Calculated properties

| Compound | Case | Functional | Remark | Molecular adsorption energy (negative if bound) [eV] |
|---|---|---|---|---|
| bare cubic TaN(100), distorted | HfCl4 adsorbed on a full inhibitor layer of (dimethylamino)trimethylsilane (bound by SiMe3(NMe2) → SiC5H14N* + ½ H2; 1.9 per nm²), 1.54 nm² cell | rev-vdW-DF2//r2SCAN+rVV10 | not checked against measurements; its electronic state is in doubt; the ideal slab's distortion is peculiar to this cell | -2.21 |
| amorphous HfO2 surface with an OH density of 6.7 nm⁻² | tris(methylcyclopentadienyl)yttrium adsorbed on a full inhibitor layer of butanethiol (bound by BuSH + OH* → C4H9S* + H2O; 3.3 per nm²), less one molecule per cell,, in-plane cell area 1.19 nm² | ωB97M-V//r2SCAN+rVV10 | not checked against measurements; one patch of a glass that a learned potential made | -1.63 |
| AlN(0001), with NH2 on three in four of the top Al atoms and NH3 on the rest, carrying the product of Mo(cht)(CO)3 → Mo(cht)(CO)2* + CO | H2 adsorbed, 1.00 nm² cell | optB88-vdW//r2SCAN+rVV10 | not checked against measurements; the polar slab has an unscreened field | -0.12 |
| Si(100)-(2×1), with one H on each dimer atom, carrying the product of MoOF4 → MoOF4* (with new covalent bonds, with further changes of bonds) | H2 adsorbed, in-plane cell area 1.18 nm² | HSE06-D3(BJ)//r2SCAN+rVV10 | not checked against measurements; the precursor's own reaction is doubtful | -0.06 |
| model Ru native oxide: disordered RuO2 overlayer on Ru(0001), 3.8 OH per nm² | MoCl5 adsorbed on a full inhibitor layer of 3-hexyne (bound by hexyne → C6H10*; 0.6 per nm²), in-plane cell area 1.57 nm² | r2SCAN+rVV10 | not checked against measurements; its electronic state is in doubt; one patch of a glass that a learned potential made | -2.24 |
| β-Si3N4(0001) (surface coverage per nm²: 6.0 Cl, 6.0 NH) | HfCl4 adsorbed, in-plane cell area 1.50 nm² | rev-vdW-DF2//r2SCAN+rVV10 | not checked against measurements | -0.29 |
| clean (100) surface of TiN | tricarbonyl(trimethylenemethane)ruthenium adsorbed on a full inhibitor layer of p-toluidine (bound by toluidine → C7H8N* + ½ H2; 5.6 per nm²), in-plane cell area 1.78 nm² | optB88-vdW//r2SCAN+rVV10 | not checked against measurements; its electronic state is in doubt | -0.48 |
| Al2O3 (amorphous, bare surface) | tetrakis(dimethylamido)hafnium adsorbed on a full inhibitor layer of aniline (bound by aniline → C6H6N* + H*; 2.7 per nm²), less one molecule per cell,, in-plane cell area 1.11 nm² | HSE06-D3(BJ)//r2SCAN+rVV10 | not checked against measurements; one patch of a glass that a learned potential made | -1.48 |
| clean Ru(0001) | tricarbonyl(trimethylenemethane)ruthenium adsorbed on a full inhibitor layer of 1-octanethiol (bound by OctSH → C8H17S* + ½ H2; 5.7 per nm²), in-plane cell area 1.57 nm² | r2SCAN+rVV10 | not checked against measurements | -0.32 |
| amorphous Si2N2O surface model with NH2, OH and NH groups at respective areal densities of 1.7, 3.4 and 3.4 nm⁻² | methoxo(methyl)bis(methylcyclopentadienyl)hafnium adsorbed, in-plane cell area 1.18 nm² | rev-vdW-DF2//r2SCAN+rVV10 | not checked against measurements; one patch of a glass that a learned potential made; the slab has a lower form | -1.04 |
| clean Cu(111) | (1-ethyl-1,4-cyclohexadiene)(ethylbenzene)ruthenium adsorbed on a full inhibitor layer of butanethiol (bound by BuSH → C4H9S* + ½ H2; 6.1 per nm²), less one molecule per cell,, in-plane cell area 1.48 nm² | r2SCAN+rVV10 | not checked against measurements | -0.68 |
| native oxide of tungsten, modeled as amorphous WO3 with 4.1 OH per nm² | bis(ethylbenzene)molybdenum adsorbed, in-plane cell area 1.46 nm² | optB88-vdW//r2SCAN+rVV10 | not checked against measurements; an electron probably moves on adsorption; one patch of a glass that a learned potential made; the adsorbed molecule is an ion | -1.92 |
| wz-CoO(0001) with 5.7 bridging OH nm⁻², as a model of the native oxide on cobalt | tetrakis(dimethylamido)hafnium adsorbed on a full inhibitor layer of butylphosphonic acid (bound by BuPO3H2 → PC4H10O3* + H*; 2.8 per nm²), in-plane cell area 1.40 nm² | HSE06-D3(BJ)//r2SCAN+rVV10 | not checked against measurements | -1.01 |
| clean Rh(111) | bis(ethylcyclopentadienyl)ruthenium adsorbed on a full inhibitor layer of (dimethylamino)trimethylsilane (bound by SiMe3(NMe2) → SiC5H14N* + ½ H2; 2.0 per nm²), less one molecule per cell,, in-plane cell area 0.99 nm² | rev-vdW-DF2//r2SCAN+rVV10 | not checked against measurements; crowded by its periodic images; its electronic state is in doubt; r2SCAN+rVV10's magnetism here may be an artefact | -0.95 |
| clean Pt(111) | tetrakis(dimethylamido)hafnium adsorbed on a full inhibitor layer of pyridine (bound by pyridine → C5H4N* + ½ H2; 4.2 per nm²), less one molecule per cell,, in-plane cell area 1.67 nm² | rev-vdW-DF2//r2SCAN+rVV10 | not checked against measurements | -0.67 |
| amorphous SiO2 surface with an OH density of 4.1 nm⁻² | tricarbonyl(trimethylenemethane)ruthenium adsorbed on a full inhibitor layer of phenylphosphonic acid (bound by PhPO3H2 + OH* → PC6H6O3* + H2O; 3.4 per nm²), less one molecule per cell,, in-plane cell area 1.45 nm² | r2SCAN+rVV10 | not checked against measurements; one patch of a glass that a learned potential made; the slab has a lower form | -0.81 |